Computed values

| crystal | system | functional | remark | result |
|---|---|---|---|---|
| bare (100) face of TiN | Mo(CO)6 adsorbed on a full inhibitor layer of acetylacetone (enol) (bound by Hacac → C5H7O2* + ½ H2; 3.4 per nm²), cell footprint 1.78 nm² | transition-state theory on optB88-vdW//r²SCAN+rVV10 | not checked against measurements; its electronic state is in doubt; with estimated vibrations | log10 of the rate coefficient for molecular desorption in s⁻¹ at 150 °C 11.8; log10 of the rate coefficient for molecular desorption in s⁻¹ at 250 °C 12.7 |
| hydroxylated monoclinic HfO2(-111), with 2.3 terminal OH and 2.3 bridging OH per nm² | tetrakis(dimethylamido)hafnium adsorbed on a full inhibitor layer of (dimethylamino)trimethylsilane (bound by SiMe3(NMe2) + H* → SiC3H9* + C2H7N; 3.1 per nm²), less one molecule per cell,, 1.31 nm² cell | transition-state theory on r²SCAN+rVV10 | not checked against measurements; the reference layer relaxed to a lower form; with estimated vibrations | log10 of the rate coefficient for molecular desorption in s⁻¹ at 150 °C 11.7 |